First-principles data

| Formula | System | Method | Remark | Lower limit of log10 of the uptake rate on Ru(0001) over that on SiOCH (150 °C) | Upper limit of log10 of the uptake rate on Ru(0001) over that on SiOCH (150 °C) |
|---|---|---|---|---|---|
| bare Ru(0001) versus methylated amorphous SiO₂ (SiOCH model) with 2.8 Si-CH₃ per nm² and 1.4 OH per nm² | initial uptake of bis(ethylcyclopentadienyl)ruthenium after the inhibitor C6H6 (100 Pa; a layer with a one-molecule gap in each cell wherever it stays), at 10 Pa precursor | transition-state theory on rev-vdW-DF2//r²SCAN+rVV10 (no better than guessing on published processes) | this method missed its lab check on sticking probabilities; first steps on ideal surfaces, not a film's selectivity; one patch of a glass that a learned potential made; the limits are for a further step that takes 1 s or no time; the slab may have a lower form; this approach missed its lab check on selectivity; uptake on Ru(0001) is rough; uptake on SiOCH may be too high | 13.4 | 16.4 |